At the AM05 level, tetragonal Nb₅VSn₂ in P4̄m2 shows an energy of mixing from V3Sn and Nb3Sn in the Pm-3n structure of 24.77 meV/atom.